Calculated properties

With r2SCAN, we obtain for ZrGeSi (I4_1/amd) a volume per atom of 17.5 Å³ per atom.
With r2SCAN+rVV10, we obtain for RbAgP (P63/mmc) a volume per atom of 27.2 Å³ per atom.
With r2SCAN+rVV10, we obtain for TiAuCsTeSe2 (Cmcm) a volume per atom of 28.4 Å³ per atom.
With r2SCANh, we obtain for Lu3LaO6 (P6_3/m) a volume per atom of 15.2 Å³ per atom.